When sodium silver titanium selenide (NaAg3TiSe4) (P-43m, #215) is calculated with MS1, the electron effective mass m* is 1.02 m₀.
We ran PBEsol on AgO2Sb (Pnma, #62) and found that its electron effective mass m* is 0.93 m₀.
When SrSF6 (C2/m) is calculated with PBEsol, the electron effective mass m* is 1.32 m₀.
When Ag2BaS2SeSr (Cm, #8) is calculated with PBEsol, the electron effective mass m* is 0.24 m₀.
We ran r2SCAN on Cd2Se4TeZn3 (R3m, #160) and found that its electron effective mass m* is 0.09 m₀.
When ordered Ga0.5Al0.5Sb (Pmm2, #25) is calculated with r2SCAN+D3(BJ)-ATM (remark: doubtful), the electron effective mass m* is 0.15 m₀.
We ran PBEsol on barium zirconium vanadium oxide (BaZrV2O8) (P-3m1, #164) and found that its electron effective mass m* is 1.07 m₀.
When LiCd2InS4 (I-42m) is calculated with HISS, the electron effective mass m* is 0.24 m₀.
When cesium barium strontium chloride (Cs2BaSrCl6) (P4/m, #83) is calculated with BEEF-vdW, the electron effective mass m* is 0.46 m₀.
We ran SOGGA11 on potassium rubidium sodium sulfide (KRbNa2S2) (P4mm, #99) and found that its electron effective mass m* is 0.36 m₀.
We ran r2SCAN+D4 on BrLiO2Sr2 (R-3m, #166) and found that its electron effective mass m* is 0.49 m₀.
We ran PBEsol on AlFLi2O2 (P-3m1, #164) and found that its electron effective mass m* is 0.56 m₀.
When AcAs4K2LaLi4 (C2/m, #12) is calculated with PBEsol (remark: doubtful), the electron effective mass m* is 0.76 m₀.
We ran OFR2 on silver mercury aluminum sulfide (AgHg2AlS4) (I-42m, #121) and found that its electron effective mass m* is 0.11 m₀.
When Ba2AuO2F (R-3m) is calculated with LDA, the electron effective mass m* is 0.76 m₀.
When beryllium mercury cadmium telluride (BeHgCdTe3) (Imm2, #44) is calculated with GAM, the electron effective mass m* is 0.05 m₀.
When BeBr2ClCs (Cmc21, #36) is calculated with PBEsol+D3(BJ), the electron effective mass m* is 0.37 m₀.
When Ca6HfS3Se5 (Fmm2, #42) is calculated with r2SCAN, the electron effective mass m* is 0.57 m₀.
When F2INa3 (P-3m1, #164) is calculated with r2SCAN, the electron effective mass m* is 0.48 m₀.
We ran vdW-DF3-opt2 on CdK2O4Si (I-4, #82) and found that its electron effective mass m* is 0.46 m₀.
When copper indium zirconium selenide (CuInZrSe3) (P21/m, #11) is calculated with r2SCAN, the electron effective mass m* is 0.78 m₀.
When MgGeSbAsO8 (Cm) is calculated with vdW-DF2, the electron effective mass m* is 0.31 m₀.
When BInN5Sc3 (Imm2, #44) is calculated with LDA, the electron effective mass m* is 1.45 m₀.
We ran HISS on Ag3KNa2PSb (R3m, #160) and found that its electron effective mass m* is 0.27 m₀.